DFT results

According to PBEsol, Mg replacing Si in full-Heusler Co₂MnSi (on 1 of 8 sublattice sites) has a substitution energy of 2.05 eV. According to HSE06, a neutral H interstitial in TiHf2NbC4 [P2/m] (32-atom cell) has a density of states within about 0.4 eV of the Fermi level of 0.199 states/eV per atom. At the HISS level, the (112̄0) face of trigonal ZnCd₂MgSe₄ [P3m1] (t_film = 4.2 Å) shows a computed smallest direct gap of 3.709 eV. According to r2SCAN, P replacing Se in rhombohedral SnInNi₃Se₂ [R3̄m] (on 1 of 8 sublattice sites) has a lattice constant a of 5.407 Å, a lattice constant c of 14.00 Å, a mean distance from the doped site to its 3 nearest neighbours of 2.158 Å and a change in volume per atom of -1.218 %. According to HSE12s, orthorhombic SnAu₄Ag₄ [Imm2] has a computed band gap of 0.00 eV. At the HSE06 level, the (112̄0) face of rhombohedral TlLuS₂ [R3̄m] (t_film = 3.9 Å) shows an ionization energy of 6.18 eV. According to r²SCAN+rVV10, orthorhombic Pt₇Co₂ [Fmmm] has a net magnetic moment of 0.71 μB/atom. According to HSEsol, the (110) face of tetragonal NiB [I4₁/amd] (t_film = 4.1 Å) has a computed band gap of 0.00 eV. When bulk NiB (Cmcm) is measured, the band gap is 0 eV (metallic, no gap). At the PET-OMat-S (machine-learned potential) level, the neutral H interstitial in rhombohedral CoRuVSi₃ [R3m] (24-atom cell, μi = μi(pure element)) shows a formation energy of 0.26 eV. At the HSE06+D3 level, a 2D sheet of orthorhombic Sn₂MgO₃ [Pmmn] (2-layer) shows a cleavage energy of 0.32 J/m2. At the AM05 level, Ag replacing Ir in tetragonal Al₄IrYSi₂ [P4/mmm] (on 1 of 4 sublattice sites) (remark: doubtful: it includes the strain energy of another functional's geometry) shows a substitution energy of 3.03 eV. At the PBEsol level, tetragonal RhIrW₂ [I4/mmm] shows a bulk modulus of 344 GPa. At the LAK level, a sheet of SnSSe [P63mc] (2 layers) shows a hole mass (harmonic mean over directions) of 0.444 m_e. At the PBEsol level, tetragonal Ca₄GeS₅ [I4] shows an elastic Debye temperature of 424.4 K. According to HSE06, a neutral vacancy on the P sublattice (site 3 of 4) in monoclinic Ga₃In₄BP₈ [P2] (32-atom cell, μi = μi(pure element)) (remark: doubtful: it includes the strain energy of another functional's geometry) has a formation energy of 2.53 eV. According to PBEsol, Ca substituting for Co in Co [Fm-3m] (1 in 27) (remark: doubtful) has a net spin moment of the cell of 40.65 μB. At the r2SCAN level, tetragonal Ru₄TiGe₃ [I4/mmm] shows a volume of 13.7 Å³/atom. At the r2SCAN level, monoclinic Pt₄Ti₃ZrSi₄ [Pm] shows a density of states within about 0.4 eV of the Fermi level of 0.358 states/eV per atom. According to HSE12, a neutral vacancy on the Sn sublattice (8-fold site) in tetragonal Sn₂HfSiO₈ [I4̄m2] (48-atom supercell) (remark: doubtful) has a computed widest gap near the Fermi level of 2.738 eV. According to r2SCAN, rhombohedral ZnCd₄S₅ [R3m] has a volume of 24.2 Å³/atom. According to r2SCAN, the (11-20) surface of ScAgGe [P-6m2] (6.5 Å film) has a work function of 4.24 eV. According to r2SCAN, Mo replacing Tc in cubic TcCa₂LiH₆ [Fm3̄m] (on 1 of 4 sublattice sites) has a lattice constant a of 7.335 Å, a mean distance from the doped site to its 6 nearest neighbours of 1.837 Å and a change in volume per atom of 1.482 %. At the AM05+U level, Au substituting for W in WO3 [P-421m] (1 in 8) (remark: doubtful) shows a net spin moment of the cell of 0.013 μB and a largest spin moment on one atom of 0.002 μB. According to r2SCAN, tetragonal BeCN₂ [I4̄m2] has a volume of 9.4 Å³/atom.